Simulation summary

At the r2SCAN+rVV10 level, CsNaS (#129) shows an electron eff. mass (ab plane) of 0.48 m_0 and an electron effective mass me* along the c direction of 3.4 m_0.
At the r2SCAN+rVV10 level, YUS4 (#12) shows an effective mass of conduction electrons along a direction inclined 19° to the reciprocal lattice vector a* of 18 m_0 and an electron mass transverse to that direction of 10 m_0.
At the r2SCAN+rVV10 level, CaBi2F12 (#2) shows an electron effective mass along a direction 8° from [101] of 1.2 m_0, an electron effective mass at 8° from the normal to the ac plane of 1.2 m_0 and an electron effective mass along a direction 28° from [10−1] of 1.3 m_0.
At the r2SCAN+rVV10 level, C5H8BF3N2 (#11) shows an electron effective mass me* along the b direction of 2.1 m_0, an electron effective mass at 3° from the a axis of 2.6 m_0 and an electron m* at 3° relative to the a–b plane normal of 7.4 m_0.